{"formula": "MgNb2O4", "sg": "Pnnm", "xc": "evGW0 from r2SCAN", "minimum direct band gap (evGW0) [eV]": 2.39}
{"formula": "Zn5O8H8Br6", "sg": "P-1", "xc": "evGW0 from r2SCAN", "minimum direct band gap (evGW0) [eV]": 3.55}
{"formula": "ZnAlBiTe", "sg": "R3m", "xc": "evGW0 from r2SCAN", "minimum direct band gap (evGW0) [eV]": 1.31}
{"formula": "Ge3SiO8", "sg": "Immm", "xc": "evGW0 from r2SCAN", "minimum direct band gap (evGW0) [eV]": 5.51}
{"formula": "zinc-blende AlAs", "sg": "F-43m", "xc": "evGW0 from r2SCAN", "minimum direct band gap (evGW0) [eV]": 3.28, "experimental value": "smallest direct gap 3.02 eV (298 K, at zone centre)"}
{"formula": "HgGa2Se2", "sg": "P-6m2", "xc": "evGW0 from r2SCAN", "minimum direct band gap (evGW0) [eV]": 2.48}
{"formula": "TlMg2SbO6", "sg": "R3", "xc": "evGW0 from r2SCAN", "minimum direct band gap (evGW0) [eV]": 3.59}
{"formula": "Rb2Sn2O3", "sg": "I213", "xc": "evGW0 from r2SCAN", "minimum direct band gap (evGW0) [eV]": 3.00}